Simulation summary

gaseous RuBr4 (name: ruthenium tetrabromide) was studied in B2GP-PLYP-D3(BJ)//ωB97X-D3(BJ) (remark: not checked against measurements; spin-contaminated), where its VEA equals 2.66 eV.
Within PBE0-D3(BJ)//ωB97X-D3(BJ), gaseous Si(SiCl3)Cl (name: chloro(trichlorosilyl)silicon) (remark: not checked against measurements) is found to have a VEA of 2.05 eV, an AEA of 2.44 eV and an E(neutral) − E(anion) at the anion's equilibrium geometry of 2.73 eV.